DFT results

crystal	case	functional	remark	free energy of the product complex with respect to the isolated reactants at 25 °C [kJ mol⁻¹]
NH₂O⁻-induced Si–Si cleavage of SiH(SiH₃)(OH)-SiH₃ in water (cluster model for Si)	plus 3 explicit H2O, etchant conc. 1 M, proceeding associatively	ωB97M-V/SMD//B3LYP-D4	this method missed its lab check	-111.0